Crystal  System  Functional  Remark  Result
an O vacancy with added N near the interface of amorphous Al2O3 on amorphous InGa3Zn2O8  5.2 Å into the amorphous Al2O3 from interface 1  HSE06  one site in one model; this method missed its lab check  isotropic 14N hyperfine splitting constant of the atom bearing the most spin density, in the +3 charge state 18.8 MHz
vacancy on the Ga site near the interface of Si$_3$N$_4$ on both polar surfaces of Al$_{0.25}$Ga$_{0.75}$N  0.7 Å deep in Al$_{0.25}$Ga$_{0.75}$N, measured from interface 1 (metal-polar (0001) face of Al$_{0.25}$Ga$_{0.75}$N against Si$_3$N$_4$), 4 N neighbours  HSE06  one site in one model; this method missed its lab check  isotropic 14N hyperfine splitting constant of the atom bearing the most spin density, in the 0 charge state 12.9 MHz